Ca<sub>3</sub>CdO<sub>4</sub> (calcium cadmium oxide) (space group Pmmm) (-1.5% biaxial strain in (001), no Poisson relaxation) was studied in r2SCAN+D3(BJ)-ATM, where its ε(0) equals 13.2.

Ca<sub>4</sub>BiTe<sub>2</sub>Br (space group I4/mmm) was studied in DFT (PBEsol) (remark: doubtful), where its ε(0) equals 14.7.

Mg3ZnS2Se2 (space group C2) was studied in r2SCAN meta-GGA, where its ε(0) equals 7.1.

half-Heusler NbCoGe was studied in DFT (PBEsol), where its ε(0) equals 33.4.

Within DFT (PBEsol), Sr2ScAuO6 (space group Fm-3m) (on the lattice of Ba2ScAuO6) (remark: doubtful: two programs disagree under PBEsol) is found to have an ε(0) of 64.4.

Within r2SCAN meta-GGA, ThOsH<sub>6</sub> (thorium osmium hydride) (space group R-3m) ((10-10) plane strained biaxially by +1%) is found to have an ε(0) of 51.6.

Zn<sub>2</sub>HfSiO<sub>6</sub> (space group R3) was studied in DFT (PBEsol) (remark: doubtful: two programs disagree under PBEsol), where its ε(0) equals 28.2.

MgLi2SiSSe3 (space group Cm) was studied in r2SCAN meta-GGA, where its ε(0) equals 6.8.

Within r2SCAN+D3(BJ)-ATM, MgZnS2 (space group Pmc21) is found to have an ε(0) of 7.3.

Al3InSi2S2 (space group C2) was studied in r2SCAN meta-GGA, where its ε(0) equals 12.6.

Ca<sub>6</sub>S<sub>5</sub>Se (space group C2/m) (under an applied pressure of 4 GPa) was studied in r2SCAN meta-GGA, where its ε(0) equals 9.9.

Within DFT (PBEsol), CsRb4AgO2Te (space group P4/mmm) is found to have an ε(0) of 8.5.

Within DFT (PBEsol), Na<sub>2</sub>LaBiTe<sub>4</sub> (sodium lanthanum bismuth telluride) (space group P2/m) is found to have an ε(0) of 27.1.

Within DFT (PBEsol), NaGaSnO<sub>4</sub> (sodium gallium tin oxide) (space group I-4) is found to have an ε(0) of 6.9.

Within r2SCAN meta-GGA, ordered CdS<sub>0.2</sub>Te<sub>0.8</sub> (space group Imm2) (remark: doubtful) is found to have an ε(0) of 10.7.

Experiment gives V2O5 (Pmmn) a static permittivity of 13.8. shcherbinaite (divanadium pentoxide) was studied in DFT (PBEsol) (remark: doubtful: two programs disagree under PBEsol), where its ε(0) equals 17.3.

Within DFT (PBEsol), AuRhO<sub>2</sub> (gold rhodium oxide) (space group P6<sub>3</sub>/mmc) (remark: doubtful) is found to have an ε(0) of 17.0.

CsBeAs (cesium beryllium arsenide) (space group P-6m2) was studied in r2SCAN meta-GGA, where its ε(0) equals 10.0.

KAgZn<sub>3</sub>S<sub>2</sub>O<sub>2</sub> (space group Cm) was studied in DFT (PBEsol) (remark: doubtful), where its ε(0) equals 19.2.

ordered Sc<sub>0.8</sub>Ga<sub>0.2</sub>N (space group Immm) was studied in DFT (PBEsol) (remark: doubtful), where its ε(0) equals 69.3.

Within DFT (PBEsol), ordered CaAl<sub>0.5</sub>Ga<sub>0.5</sub>TaO<sub>5</sub> (space group C2) is found to have an ε(0) of 32.0.

Na<sub>2</sub>PdH<sub>6</sub> (sodium palladium hydride) (space group Fm-3m) (+3% uniaxial strain parallel to [001]) was studied in r2SCAN+D3(BJ), where its ε(0) equals 6.8.

AuNO<sub>3</sub> (space group R-3c) was studied in DFT (PBEsol) (remark: doubtful), where its ε(0) equals 19.7.

Within r2SCAN meta-GGA, Li<sub>3</sub>VS<sub>2</sub>Se<sub>2</sub> (space group Cmm2) is found to have an ε(0) of 4.2.